DFT-PBE run on SnS₂(0 0 1) slab (space group No. 227), film thickness 5.3 Å finished: surface energy σ = 0.3 J/m²
DFT-PBEsol run on CsRbSe(1 0 0) slab (space group No. 129), film thickness 11.5 Å finished: surface energy σ = 0.2 J/m²
MACE-MPA-0 (machine-learned potential) run on cubic GaP(1 1 0) slab, film thickness 9.7 Å finished: surface energy σ = 0.7 J/m² [measured: surface energy 1.5 J/m² (single crystal, (110) face, indentation bend fracture)]
DFT-PBE run on MnFeO₂(0 0 1) slab (space group No. 141), film thickness 4.5 Å finished: surface energy σ = 0.4 J/m²
PET-OMat-S (machine-learned potential) run on B2 TiRu (space group Pm-3m), (110) surface, 8.6 Å film finished: surface energy σ = 2.5 J/m²
DFT-PBEsol run on OsSbS(0 0 1) slab (space group No. 14), film thickness 11.6 Å finished: surface energy σ = 1.4 J/m²
PET-MAD-S 1.6 (machine-learned potential) run on LiCuClBr(11-20) slab (space group No. 156), film thickness 7.8 Å finished: surface energy σ = 0.1 J/m²
DFT-PBEsol run on InGa₂N₃(0 1 0) slab (space group No. 44), film thickness 20.0 Å (remark: doubtful: it includes the strain energy of another functional's geometry) finished: surface energy σ = 1.8 J/m²
PET-MAD-S 1.6 (machine-learned potential) run on Nb₂W₂Mo(1 0 0) slab (space group No. 12), film thickness 19.7 Å finished: surface energy σ = 3.4 J/m²
DFT (r2SCAN) run on In₃PAsSb(0 1 0) slab (space group No. 8), film thickness 6.5 Å finished: surface energy σ = 0.6 J/m²
SevenNet-l3i5 (machine-learned potential) run on LaTiGe₂(0 0 1) slab (space group No. 63), film thickness 8.3 Å finished: surface energy σ = 1.0 J/m²
SevenNet-l3i5 (machine-learned potential) run on AlBAs2 (space group R3m), (11-20) surface, 13.0 Å film finished: surface energy σ = 0.4 J/m²